- Fr2ThI6 (#164), (10-10) face, 21.8-Å-thick slab: MS2 ionization energy 5.8 eV
- arsenic dioxide, Se-on-O substitution (site 1 of 3) in a sheet, 1-in-16 replacement: PBEsol (remark: doubtful) ionization energy 7.4 eV